Simulation summary

Formula; Symmetry; Case; Theory; Remark; Result
3C-silicon carbide; F-43m; B–B defect pair (B_C–B_C), 3C polytype, charge state +1, S = 1/2, approximately Cs symmetry; HSE; probably depends on the cell's size; "total net spin on boron atoms 0.24 electrons; total net spin on carbon atoms 0.63 electrons; total net spin on silicon atoms 0.13 electrons"
c-boron nitride; -; Mg–vacancy defect pair (Mg_B–Vac_B), spin-1/2 center with charge -1 and roughly C1 symmetry; PBEsol on HSE06 geometries; the ground state is unsure; "total net spin on boron atoms 0.02 electrons; total net spin on magnesium atoms 0.00 electrons; total net spin on nitrogen atoms 0.98 electrons"
Si2N2O; Cmc21; B on Si's site next to N on O's site, charge 0, spin 1, about C1 symmetry; HSE; -; "total net spin on boron atoms -0.03 electrons; total net spin on nitrogen atoms 1.98 electrons; total net spin on oxygen atoms 0.02 electrons; total net spin on silicon atoms 0.02 electrons"
wurtzite GaN; P63mc; B on Ga's site next to Mn on Ga's site, charge +1, spin 3/2, about C1 symmetry; DD-PBE0 on HSE06 geometries; -; "total net spin on boron atoms 0.02 electrons; total net spin on gallium atoms 0.09 electrons; total net spin on manganese atoms 3.04 electrons; total net spin on nitrogen atoms -0.15 electrons"